Calculated properties

HSE06 run on monoclinic hafnia (space group P21/c), N_i center finished: nearest-neighbour N–O distance, charge state +3 = 1.24 Å, nearest-neighbour N–O distance, charge state +2 = 1.35 Å, nearest-neighbour N–O distance, charge state +1 = 1.44 Å, nearest-neighbour N–O distance, charge state 0 = 1.39 Å, nearest-neighbour N–O distance, charge state -1 = 1.50 Å
r2SCAN+rVV10 run on O-deficient orthorhombic Pca2_1 HfO2 with uncompensated vacancies on 1.56% of the O sites, (001) film at -2% biaxial strain, Hf32O63 cell, uniform polarization reversal through the tetragonal structure (remark: this method missed its lab check; real films switch at far lower fields) finished: forward intrinsic coercive field (maximum-slope estimate from the switching path) = 20.4 MV/cm, Ec,int from the path's maximum slope, backward direction = 20.3 MV/cm
B2GP-PLYP-D3(BJ)//ωB97X-D3(BJ) run on gaseous Mo(C2H4)(CO)⁺, sextet, cation of: carbonyl(ethylene)molybdenum (remark: the doublet is spin-contaminated, so the true gap may differ much; a ground state's spin is unsure) finished: electronic energy difference, doublet minus sextet = 0.51 eV
RPBE//PBE0-D3(BJ) run on gas-phase reaction Al(acac)I2 → Al(CH3C(O)CHC(CH2)O)I + HI, acac: acetylacetonate (remark: not checked against measurements) finished: ΔrH(298 K) = 247.5 kJ/mol
vdW-DF2 run on SiH4 on unpassivated CoSi2(111), Si-Co-Si trilayer-terminated, associative (non-dissociative) adsorption at 0.91 nm⁻² (remark: not checked against measurements; at best metastable, as a reacted form is lower in r2SCAN+rVV10) finished: energy of adsorption, negative when adsorption is favorable = -0.19 eV
RPBE run on a single Ru adatom on Cu(100) with In in a quarter of its top layer (remark: not checked against measurements; the adatom is metastable, as it's lower once it enters or rearranges the surface; it may sink or react before it hops; the added element's arrangement is assumed) finished: adatom migration barrier for hopping in the most favorable direction = 0.594 eV, exchange diffusion barrier with a surface atom = 0.136 eV
B2GP-PLYP-D3(BJ)//ωB97X-D3(BJ) run on gas-phase dissociative electron attachment e⁻ + InMe2(StBu) → InMe2⁻ + StBu (remark: not checked against measurements) finished: 0 K thermochemical threshold energy = 1.99 eV
r2SCAN run on amorphous mixed oxide of indium, gallium and zinc in the atomic proportions 1:1:4, In atom (bonded to 6 O at 2.11 to 2.42 Å), pristine structure from quench run 1 (remark: such values missed their lab check, which had only other elements; a learned potential made the glass; the sign means little, as η is near 1) finished: ¹¹⁵In quadrupolar coupling constant C_Q = -230 MHz, quadrupolar asymmetry parameter ηQ = 0.92